Computed values

When the aqueous [NiI2(H2O)4] complex (spin-1 octahedral complex) is calculated with B3LYP-D4/C-PCM with no outer waters, the bond length from Ni to I is 2.783 Å and the bond length from Ni to water is 2.108 Å. We ran HSE06 on r2SCAN geometries on an O atom (bonded to 3 Ga; 2.84 Å from the defect) at an O vacancy (charge 0; the missing O was bonded to 1 In and 2 Ga; nearest metals In at 1.3 Å, Ga at 1.6 Å, In at 3.5 Å, Ga at 3.5 Å and Ga at 3.5 Å) in amorphous In-Ga-O with In:Ga = 1:1 (remark: such values missed their lab check; a learned potential made the glass; includes a lasting rearrangement of the glass) and found that its quadrupole coupling C_Q of ¹⁷O is 5.95 MHz. We ran r2SCAN molecular dynamics on one impact of a neutral 25 eV H atom on clean (110)-oriented tungsten surface (incidence: normal, impact parameters: 0.87 Å (first-layer W) and 0.84 Å (W, 2.1 Å deep), slab temperature: 0 K, depth origin: topmost host atom, positive downward) (remark: one trajectory, not a mean; leaves out the loss to the electrons, which may be larger) and found that its kinetic energy of the projectile (at 5.6 fs) is 25.82 eV, its kinetic energy of the projectile (at 6.5 fs) is 25.66 eV, its kinetic energy of the projectile (at 18.3 fs) is 23.33 eV, its kinetic energy of the projectile (at 31.6 fs) is 21.50 eV, its kinetic energy of the projectile (at 37.7 fs) is 3.18 eV and its kinetic energy of the projectile (at 43.8 fs) is 20.79 eV. When substitutional Ce on the Ge site in ordered Ge0.25Si0.75 (#115) (ordered phase of the alloy) is calculated with DD-RSH-CAM (remark: a charge may not be stable; this method missed its lab check on levels), the emission width at 300 K (hole capture at charge -1) is 0.22 eV. We ran HSE06 on r2SCAN geometries on Ga-site In at the Ga core of the 90° Lomer dislocation in gallium monophosphide (GaP) (F-43m) (Burgers vector 1/2⟨110⟩, line along ⟨110⟩, glide plane (001), core structure: 5/7 ring, one defect per 15.4 Å of line) (remark: not checked against measurements; the crystal between the cell's cores is strongly sheared) and found that its most stable charge state (at the core, Fermi level at mid-gap) is 0.00 e and its most stable charge state (in the bulk, Fermi level at mid-gap) is 0.00 e. We ran DD-RSH-CAM on Ir_As in monoclinic arsenic(III) selenide (P21/c) (4e Wyckoff site, 3 Se neighbours, mean distance 2.43 Å) (remark: a lower state may be missing; spin-orbit coupling matters here, and is left out; less sure for a partly filled d or f shell; a charge may not be stable) and found that its transition level above valence band (+2/+1) is 0.21 eV, its transition level below conduction band (+2/+1) is 1.95 eV, its transition level above valence band (+1/0) is 0.26 eV, its transition level below conduction band (+1/0) is 1.89 eV, its transition level above valence band (-2/-3) is 2.01 eV and its transition level below conduction band (-2/-3) is 0.14 eV. We ran r2SCAN+rVV10 on the band of the Ga-O stretch of OH bonded to Ga (one mode per cell) at the reacting site after the step O-H* + Si(OEt)4 → O-Si(OEt)3* + EtOH on amorphous InGaZnO4 surface with 6.9 OH groups per nm² (simulation cell of 1.2 nm²) (remark: such values missed their lab check in r2SCAN+rVV10; one small patch, and a learned potential made the glass; the product may have lower forms) and found that its harmonic wavenumber is 687 cm-1 and its harmonic wavenumber with D in place of H is 676 cm-1. When an O atom (bonded to 2 Ga and 1 Zn; 2.84 Å from the defect) at interstitial H (charge +1; as a hydroxyl; nearest metals Ga at 2.5 Å, Zn at 2.6 Å, Ga at 2.7 Å, In at 2.7 Å and In at 2.8 Å) in amorphous multicomponent oxide with In, Ga and Zn cations in a mole ratio of 1:1:2 is calculated with DFT (r2SCAN) (remark: such values missed their lab check; a learned potential made the glass; includes a lasting rearrangement of the glass), the quadrupole coupling C_Q of ¹⁷O is 5.09 MHz and the field-gradient asymmetry η is 0.78. When La_Al in vanadium aluminium carbide (V2AlC) (P63/mmc) is calculated with optB86b-vdW on r2SCAN geometries (remark: not checked against measurements; may not be converged with the cell's size), the solution energy (against bulk La and bulk Al) is 3.32 eV. We ran PBEsol on HSE06 geometries on Lu on Hf's site next to interstitial Cu in monoclinic HfO2 (P21/c) (charge +1, spin 1/2, about C1 symmetry, nucleus: Hf with 7 O at 2.05 to 2.20 Å and 1 Cu at 2.55 Å, 2.55 Å from the atom with the most spin) and found that its net spin on the atom (in its Voronoi cell) is -0.004 electrons. When an O atom (bonded to 2 Ga and 2 Zn; 3.89 Å from the defect) at interstitial H (charge -1; as a hydroxyl; nearest metals Ga at 2.4 Å, Ga at 2.6 Å, Zn at 2.7 Å, Ga at 2.8 Å and Ga at 2.8 Å) in amorphous Ga-Zn-O with Ga:Zn = 1:1 is calculated with DFT (r2SCAN) (remark: not checked against measurements; a learned potential made the glass; metals trap two of the electrons; without the cell's charged background, about 0.2 eV higher per unit of positive charge; with the core hole its sign may differ), the initial-state O 1s binding-energy shift (relative to its element's mean in the defect-free film) is 0.37 eV and the initial-state O 1s binding-energy shift (relative to the same atom without the defect) is -0.15 eV. When ZnO (P63mc) with I on 1.39% of the O sites (5.9×10²⁰ cm⁻³) (periodic array of neutral dopants, at the undoped r2SCAN lattice, no spin-orbit coupling) is calculated with TASK on r2SCAN geometries (remark: not checked against measurements), the Fermi level above the conduction band edge (undoped host with as many electrons in rigid bands) is 0.789 eV and the density of states at the Fermi level (undoped host with as many electrons in rigid bands) is 1.4e+21 per eV per cm³. We ran r2SCAN+rVV10 on the reaction O-H* + AlMe3 → O-AlMe2* + CH4 (first ligand exchange) on β-Si3N4(0001) with 6.0 OH and 6.0 NH per nm² (1.50 nm² cell) and found that its zero-point correction to the activation barrier (from the adsorbed state) is -0.08 eV, its zero-point correction to the transition-state energy (relative to the separated reactants) is -0.03 eV, its zero-point correction to the adsorption energy before reaction is 0.05 eV and its zero-point correction to the reaction energy (from the separated reactants to the separated products) is 0.02 eV. We ran RPBE on r2SCAN geometries on Fe migration by the interstitial mechanism in Ti (P63/mmc) (remark: not checked against measurements; activation energies built on it missed their lab check) and found that its migration barrier (along [001]) is 0.12 eV and its upper bound on the migration barrier (in all three dimensions) is 0.34 eV. When vacancy-compensated Ba-doped Hf0.5Zr0.5O2 in the antipolar Pbca structure, 6.25% Ba on cation sites, 3.12% V_O on O sites (lattice-matched to the polar phase's (111) plane under +2% biaxial strain, own minimum-energy orientation, cation disorder from a single Hf15Zr15Ba2O62 SQS) is calculated with HSE06 on r2SCAN+rVV10 geometries (remark: not checked against measurements), the theoretical band gap (counting any defect levels) is 5.44 eV. When interstitial C next to interstitial H in C (Fd-3m) (net spin 0 μB at charge +1 and 1 μB at charge 0) is calculated with DFT (r2SCAN) (remark: this method missed its lab check), the transition level above valence band (+1/0) is 0.58 eV and the transition level below conduction band (+1/0) is 3.77 eV. We ran PBEsol on r2SCAN geometries on Al_Rh in rhodium monosilicide (RhSi) (Pnma) (element-rich limits at μi = μi(pure element) or where a vacancy formation energy reaches zero, other compounds neglected) (remark: not checked against measurements) and found that its solution energy (Rh-rich, Al from bulk Al) is 1.75 eV and its solution energy (Si-rich, Al from bulk Al) is -0.02 eV. We ran rev-vdW-DF2//r2SCAN+rVV10 on the reaction HI(g) → I(surface) + 1/2 H2(g) on I-covered InP(110) at a coverage of 4.1 I atoms/nm², starting from the clean surface (cell area 1.47 nm²) (remark: r2SCAN+rVV10 missed its lab check on metals; a rebuilt layer, which a real surface needn't reach) and found that its mean reaction energy (from zero up to this coverage) is -1.33 eV. We ran HSE06 on r2SCAN geometries on an O atom (bonded to 2 Ga and 1 Zn; 3.35 Å from the defect) at interstitial H (charge -1; as a hydroxyl; nearest metals Ga at 2.4 Å, Zn at 2.6 Å, Zn at 2.7 Å, Zn at 3.1 Å and Ga at 3.2 Å) in amorphous Ga-Zn-O with Ga:Zn = 2:1 (remark: such values missed their lab check; a learned potential made the glass; metals trap two of the electrons) and found that its quadrupole coupling C_Q of ¹⁷O is 5.71 MHz. We ran RPBE//rev-vdW-DF2 on the reaction Ti(N(CH3)2)3* → Ti(N(CH3)2)2* + N(CH3)2* on Si/Ti-terminated C54-TiSi2(131) (axes a < b < c) and found that its activation barrier from the adsorbed reactant is 1.05 eV. We ran DD-RSH-CAM on Sb_Se in orthorhombic germanium(II) selenide and found that its distance from the Sb atom to its nearest neighbour, Ge (charge +1) is 2.71 Å and its displacement of the Sb atom from the lattice site (charge +1) is 0.46 Å. When the removal of one surface atom as GaBr3(g) on originally bare GaN(10-10) in which 1.0 N per nm² were replaced by 3 Br apiece (cell area 0.99 nm²) is calculated with HSE06//r2SCAN+rVV10 (remark: not checked against measurements; an upper bound), the removal energy (at the easiest site found, with any ligands taken from the surface) is 4.54 eV. We ran r2SCAN-D4//ωB97X-D3(BJ) on the reactant complex of the gas-phase protolysis Sc(acac)3 + HI → Sc(acac)2I + Hacac (singlet; Hacac: acetylacetone (enol), acac: acetylacetonate) (remark: not checked against measurements) and found that its enthalpy at 298 K relative to the separated reactants is -24.2 kJ/mol. We ran HSE06 on r2SCAN geometries on 3C-SiC (F-43m) with Pb on 6.25% of the Si sites (3.0×10²¹ cm⁻³) (periodic array of neutral dopants, at the undoped r2SCAN lattice, no spin-orbit coupling) (remark: this method missed its lab check) and found that its theoretical change in the band gap on doping (between the host-like band edges) is 0.048 eV. When C2H4(ads) on HfN(100) with Hf/N termination is calculated with rev-vdW-DF2, the shortest bond from adsorbate C to surface Hf is 2.29 Å, the C-H bond length within the adsorbate is 1.11 Å and the C-C bond length within the adsorbate is 1.56 Å. We ran RPBE-D3//r2SCAN+rVV10 on NO adsorbate on a clean bixbyite In2O3(111) slab (molecularly adsorbed at 0.56 per nm²) (remark: not checked against measurements; a self-trapped state could be lower; the gap nearly closes, so it's sensitive to the cell and method) and found that its adsorption energy (negative if bound) is -0.68 eV. When the reaction Ru(acac)2(CO)2* + H* → Ru(acac)(CO)2* + Hacac* on Ru(10-11) (Hacac: acetylacetone (enol), acac: acetylacetonate) is calculated with optB88-vdW//rev-vdW-DF2 (remark: this method puts whole depositions too far uphill), the reaction energy (each species adsorbed separately) is -0.44 eV. We ran r2SCAN+rVV10 on the band of the N-H stretch of weakly hydrogen-bonded NH bonded to three Al (one mode per cell) at the reacting site before the step O-H* + HfCl4 → O-HfCl3* + HCl on AlN(10-10) with 1 ML OH atop surface Al and 1 ML H atop surface N (one per site) (simulation cell of 0.9 nm²) and found that its mean length of the stretching bonds is 1.028 Å, its Cartesian force constant between the bond's two atoms (along the bond) is 36.9 eV/Å² and its hydrogen-bond length from H to O is 2.23 Å. We ran PBEsol ΔSCF on HSE06 geometries on an O atom (bonded to 1 Ga at 1.82 Å and 2 Zn at 2.00 to 2.05 Å; 2.6 Å from the defect's centre; 6.8 Å into the amorphous InGaZnO4 from the interface) at W on Ga's site with added H (charge +3; spin moment 1 μB; 6.8 Å into the amorphous InGaZnO4 from the interface) in a stack of a-SiO2/a-InGaZnO4 stack (remark: atoms' shifts narrowly missed their lab check; one small model of the interface; the mean of any spin-split line; includes a wider rearrangement of the stack; an unsure alignment) and found that its core-level O 1s binding-energy shift (relative to the same atom without the defect) is 0.64 eV. We ran r2SCAN + harmonic transition-state theory on B migration by the interstitial mechanism in TaSi2 (P6222) (in the slowest direction, along [001]) (remark: not checked against measurements; most of the impurity would be trapped at vacancies, so a measured diffusivity would be lower) and found that its log10 of the diffusivity in m²/s (100 °C) is -35.4, its log10 of the diffusivity in m²/s (400 °C) is -22.2, its log10 of the diffusivity in m²/s (800 °C) is -16.1, its activation energy of diffusion (Arrhenius slope at 400 °C) is 2.18 eV and its log10 of the diffusion prefactor D0 in m²/s (400 °C) is -5.8. When interstitial H near the interfaces of the ZrO2/SiO2 stack on Si(001) (1.4 Å into the amorphous ZrO2 from interface 3, the second interface of SiO2 with ZrO2, bonded to 1 O at charge +1, bonded to 2 Zr at charge -1, Fermi level at the VBM of Si, against H2 molecules) is calculated with hybrid DFT (HSE06) (remark: one site in one model; not checked against measurements), the formation energy (charge +1) is -0.41 eV. We ran CCSD(T) with measured sublimation enthalpies on the reaction Ir(cod)Cp(g) + 2 chd(g) → Ir(s) + 3 C6H6(g) + 7/2 C2H2(g) + 4 H2(g) (chd: 1,3-cyclohexadiene, cod: 1,5-cyclooctadiene) and found that its reaction enthalpy at 298 K is 6.76 eV.